[HSEsol] Ni₅Pt (space group P4/mmm, No. 123): DOS near EF (about ±0.2 eV) = 0.401 states/eV per atom, spin polarization ratio near the Fermi energy = -46.64 %, maximum atom-resolved spin moment = 1.065 Bohr magnetons
[TM] NiRu₂ (space group P3̄m1, No. 164), +2.4% (0001) biaxial strain: DOS near EF (about ±0.2 eV) = 1.479 states/eV per atom, Fermi velocity averaged over the Fermi surface = 3.422 10⁵ m/s, strain-induced change in total energy = 26.45 meV per atom, mean in-plane stress σ∥ (positive = tensile) = 13.80 GPa